PtIn (space group P6/mmm, no. 191), (0001)-oriented surface / BEEF-vdW, on RPBE's structures / COOH adsorption energy (BEEF-vdW) -0.41 eV / HCOO adsorption energy (BEEF-vdW) -1.01 eV / ΔE(*COOH) − ΔE(*HCOO) from DFT with BEEF-vdW 0.60 eV